First-principles data

| formula | system | method | remark | mean d_O-H within the group before the kick [angstrom] | H-O distance at its nearest contact with the surface (before the kick) [Å] | summed Bader atomic charges of the moiety before the momentum kick [e] | QTAIM charge of the kicked O atom prior to the kick [e] |
|---|---|---|---|---|---|---|---|
| amorphous HfO2 with 6.7 OH per nm², then modified (added HCl: 6.7 per nm²) | recoil ejection of H3O from the surface, kick along the outward normal to the group H3O as a whole, which has no covalent bonds to the surface and whose O lies 0.41 Å below the highest atom, 1.19 nm² cell at 0 K | r2SCAN meta-GGA | a learned potential made the glass | 1.04 | 1.32 | 0.73 | -1.38 |